DFT (r2SCAN) gives the (10-10) face of hexagonal Sm2Zn6Ge3 (P-62m, hexagonal) (terminated by Ge over Sm) a surface energy σ of 1.18 J m-2. r²SCAN+rVV10 predicts that the (001) face of orthorhombic RhBi3 (Pnma, orthorhombic) (terminated by Bi over Bi and Bi) has a surface energy σ of 0.39 J m-2. DFT (r2SCAN) gives the (10-1) face of monoclinic Na2Pr4O2Cl9 (P2_1/m, monoclinic) (terminated by 2 Cl over Cl) a surface energy σ of 0.36 J m-2. DFT (r2SCAN) predicts that the (010) face of monoclinic Fe3Ge4 (C2/m, monoclinic) (terminated by Fe3Ge4 over Fe3Ge4) has a surface energy σ of 1.42 J m-2. DFT (r2SCAN) gives the (10-11) face of trigonal SrRu2O6 (P-31m, trigonal) (terminated by 2 O over Ru) a surface energy σ of 0.88 J m-2. DFT (r2SCAN) predicts that the (110) surface of Zn2TiO4 (Imma) (ending in half a plane of Zn over ZnTiO4) has a surface energy σ of 1.00 J m-2. DFT (r2SCAN) predicts that the (0001) surface of Ca9Sn3N2 (P-3m1) (ending in Sn over 3 Ca) has a surface energy σ of 0.62 J m-2. r²SCAN+rVV10 predicts that the (100) surface of C2H6K3O8P (P-1) (ending in half a plane of O over H) has a surface energy σ of 0.40 J m-2. DFT (r2SCAN) predicts that the (010) face of MAB phase manganese aluminium boride (terminated by half a plane of Al over Mn) has a surface energy σ of 1.98 J m-2. r²SCAN+rVV10 predicts that the (100) face of cubic In4As3P (P-43m, cubic) (terminated by half a plane of As over 2 In) has a surface energy σ of 0.91 J m-2. DFT (r2SCAN) gives the (114) surface of Mn3Co4Al (I4/mmm) (ending in Mn3Co4Al over Mn3Co4Al) a surface energy σ of 2.40 J m-2. DFT (r2SCAN) gives the (100) surface of Ba2Ga2SiO7 (P21) (ending in half a plane of Ba over O) a surface energy σ of 0.99 J m-2. DFT (r2SCAN) predicts that the (0001) face of trigonal K3YV2O8 (P-3m1, trigonal) (terminated by half a plane of K over O) has a surface energy σ of 0.40 J m-2. r²SCAN+rVV10 predicts that the (111) face of cubic SrBi3 (Pm-3m, cubic) (terminated by SrBi3 over SrBi3) has a surface energy σ of 0.55 J m-2. DFT (r2SCAN) predicts that the (0001) surface of hcp Fe (P63/mmc) (ending in Fe over Fe) has a surface energy σ of 2.32 J m-2. In the lab, Fe (phase not stated) shows a mean surface energy of 2.1 J/m² (generally measured just below melting point). DFT (r2SCAN) gives the (001) face of tetragonal CuAl3P2Se2 (P-4m2, tetragonal) (terminated by half a plane of Cu over Se) a surface energy σ of 0.34 J m-2. DFT (r2SCAN) predicts that the (102) face of tetragonal Au2AgAl (P4/mmm, tetragonal) (terminated by Au over AgAl) has a surface energy σ of 0.89 J m-2. r²SCAN+rVV10 predicts that the (101) face of triclinic Te3SeO8 (P-1, triclinic) (terminated by O over O, Se, O, Te (out of Te2O), TeO (out of Te2O), 2 O, O, O and Te) has a surface energy σ of 0.61 J m-2. DFT (r2SCAN) predicts that the (011) surface of MoFe2B4 (Immm) (ending in half a plane of Mo over Fe) has a surface energy σ of 3.00 J m-2. DFT (r2SCAN) gives the (100) face of orthorhombic SrSmCuS3 (Pnma, orthorhombic) (terminated by S over Sm and S) a surface energy σ of 0.73 J m-2. DFT (r2SCAN) gives the (110) face of monoclinic Zr8C2N3 (C2/m, monoclinic) (terminated by 2 Zr over CN) a surface energy σ of 2.13 J m-2. DFT (r2SCAN) predicts that the (011) face of triclinic copper(II) metavanadate (CuV2O6) (P-1, triclinic) (terminated by O over V) has a surface energy σ of 0.63 J m-2. DFT (r2SCAN) gives the (11-22) surface of low-temperature phase MnBi (P63/mmc) (ending in half a plane of Mn over Bi) a surface energy σ of 0.60 J m-2. r²SCAN+U predicts that the (11-4) surface of Ag3FeV2O8 (C2/c) (ending in O over O and O) has a surface energy σ of 0.53 J m-2.